DFT results

With MS-B86bl, we obtain for a neutral Ag vacancy in AgInBi (space group F-43m) (24-atom cell) a density of states within about 0.4 eV of the Fermi energy of 0.519 states/eV per atom.
With r2SCAN, we obtain for a neutral P vacancy (6-fold site) in ScRu6P4 (space group P-6m2) (33-atom cell) a density of states within about 0.4 eV of the Fermi energy of 0.541 states/eV per atom.
With HSE06, we obtain for an In-on-Ag substitution (InAg) in AgLaPt₄ (space group F4̄3m, #216) (1 in 8) a density of states within about 0.4 eV of the Fermi energy of 0.386 states/eV per atom.
Calculations on a neutral missing Ca atom (VCa) (12-fold site) in Ag₂Al₉Ca₃ (space group C2/m, #12) (28-atom cell) with PBEsol yield a density of states within about 0.4 eV of the Fermi energy of 0.291 states/eV per atom.
With PBEsol, we obtain for CaCuGa₂Pt (space group I4̄m2, #119) a density of states within about 0.4 eV of the Fermi energy of 0.475 states/eV per atom.
Calculations on a Zr-on-Ti substitution (ZrTi) (site 1 of 3) in HfN₅Ti₅ (space group C2/m, #12) (20% Zr) with LDA yield a density of states within about 0.4 eV of the Fermi energy of 0.440 states/eV per atom.
Calculations on neutral Al on the Mg site (AlMg) (14-fold site) in AlMg₃Sc₄ (space group P4/mmm, #123) (32-atom cell) with vdW-DF2 yield a density of states within about 0.4 eV of the Fermi energy of 0.942 states/eV per atom.
Calculations on Ag substituting for Pt (10-fold site) in MoPt2Si3 (space group Pmc21) (1 in 8) with HSE06 yield a density of states within about 0.4 eV of the Fermi energy of 0.197 states/eV per atom.
With HSE06, we obtain for a Co-on-Si substitution (CoSi) in NiSi (space group Pmmn, #59) (12.5% Co) a density of states within about 0.4 eV of the Fermi energy of 0.168 states/eV per atom, a spin polarisation of the electronic states near the Fermi level of 5.99 %, a net spin magnetization integrated over the cell of 1.859 μ_B and a max. atomic spin moment ms of 1.788 μ_B.
Calculations on Bi₈Cu₃La₄ (space group P4̄m2, #115) with r2SCAN+SOC yield a density of states within about 0.4 eV of the Fermi energy of 0.358 states/eV per atom.
Calculations on a neutral Ag vacancy (next to 9 Ag and 3 Se) in Ag5Se (space group P-62m) (36-atom cell) with PBEsol yield a density of states within about 0.4 eV of the Fermi energy of 0.198 states/eV per atom.
With HSE03, we obtain for ScPtGe (space group Pnma) a density of states within about 0.4 eV of the Fermi energy of 0.314 states/eV per atom.
With vdW-DF-cx, we obtain for Lu₂Pd₆Sc₃Y (space group Immm, #71) a density of states within about 0.4 eV of the Fermi energy of 0.672 states/eV per atom.
With HSE06, we obtain for a Gd-on-Pa substitution (GdPa) in O₂Pa (space group Fm3̄m, #225) (1 in 8) a density of states within about 0.4 eV of the Fermi energy of 0.004 states/eV per atom, a net spin magnetization integrated over the cell of 1 μ_B and a max. atomic spin moment ms of 6.913 μ_B.
Calculations on a Se-on-P substitution (SeP) in CdPPd₅ (space group P4/mmm, #123) (1 in 4) with PBEsol yield a density of states within about 0.4 eV of the Fermi energy of 0.376 states/eV per atom.
With HSE06, we obtain for Ir₂Zr (space group Fd3̄m, #227) a density of states within about 0.4 eV of the Fermi energy of 0.754 states/eV per atom.